Li4Br2IClF4 (Amm2) | r²SCAN+SOC | directional harmonic mean hole mass ⟨1/mh*⟩⁻¹ 1.106 m_e
CsIF (I4/mmm, tetragonal) | GGA-PBEsol | elastic modulus C13 14.29 GPa | elastic modulus C33 61.33 GPa | elastic modulus C44 3.75 GPa | isotropic Poisson ratio (VRH) 0.336 | polycrystalline P-wave velocity 2.446 km s⁻¹ | transverse wave speed cT in a polycrystalline solid 1.215 km s⁻¹
zinc blende CoN, at 9 GPa | PBEsol+DMFT | largest long-lived d-shell local moment in the paramagnetic state 0.252 μB | largest instantaneous d-shell magnetic moment 1.613 μB | quasiparticle mass enhancement 1.413
AuAlSeS (P2) | GGA-PBEsol | V/N 19.9 Å³ per atom
GdSnO (P4/nmm) | r²SCAN | B0 75 GPa
Li2TeI6 (R-3, rhombohedral) | PET-OMat-S+D3(BJ) (machine-learned potential) | GH 11.66 GPa | VRH-averaged elastic modulus E 27.60 GPa | elastic modulus C11 36.82 GPa | elastic modulus C12 6.20 GPa | elastic modulus C13 5.11 GPa | elastic modulus C33 26.25 GPa
Al2BP3 (P3m1, trigonal), +2% uniaxial strain along [0001] | evGW0@r²SCAN | computed direct gap Eg,dir 2.410 eV
SnHf2SiO8 (Cmmm) | r²SCAN | conduction-band effective mass 0.42 m_e
Mg2BeHgZn2Te6 (C2, monoclinic) | mBJ | conduction-band effective mass 0.23 m_e
GaAl3N3As (P3m1) | HSE12s | density of states within about 0.2 eV of the Fermi energy 0.103 states/eV per atom
bcc Mo, -0.5% uniaxial strain along [110] | PBEsol+DMFT | largest long-lived d-shell local moment in the paramagnetic state 0.061 μB | largest instantaneous d-shell magnetic moment 1.746 μB | quasiparticle mass enhancement 1.102
Ti3Co2Cu (P4/mmm, tetragonal), -1.5% biaxial strain in the (001) plane | rMS-RPBEl | magnetization M 0.18 Bohr magnetons per atom